BaCo2GdO5 (space group P4/mmm) | r2SCAN+U | L* 43 | a* 0.00 | b* -7 | C* (CIELAB color) 7
BaPtAgSn2 (space group P4/nmm) | DFT (r2SCAN) | L* 80 | a* -3 | b* 15 | C* (CIELAB color) 16
Ag2LaSe4Sn (space group P2/m) | r2SCAN+rVV10 | L* 60 | a* 5 | b* -10 | C* (CIELAB color) 11
Rh4SiZn3 (space group I4/mmm) | DFT (r2SCAN) | L* 76 | a* -2 | b* -1 | C* (CIELAB color) 2
Al3GeSr2 (space group R-3m) | DFT (r2SCAN) | L* 82 | a* 2 | b* 4 | C* (CIELAB color) 5
Bi3CZr5 (space group P63/mcm) | DFT (r2SCAN) | L* 77 | a* 1 | b* 2 | C* (CIELAB color) 2
Pt7BiSb2 (space group I4/mmm) | DFT (r2SCAN) | L* 83 | a* -3 | b* 4 | C* (CIELAB color) 5
CrFe2Ni (space group Cmm2) | DFT (r2SCAN) | L* 83 | a* 1 | b* 1 | C* (CIELAB color) 1
Ca2GaIr2Sn3 (space group Cm) | DFT (r2SCAN) | L* 73 | a* 1 | b* 3 | C* (CIELAB color) 3
Hf3Zr3In2 (space group Pmmm) | DFT (r2SCAN) | L* 80 | a* 4 | b* 3 | C* (CIELAB color) 4
RuPt2Al3 (space group P4/mmm) | DFT (r2SCAN) | L* 80 | a* -4 | b* 13 | C* (CIELAB color) 13
Ca2Ge3Zn (space group Pmm2) | DFT (r2SCAN) | L* 69 | a* -2 | b* -11 | C* (CIELAB color) 11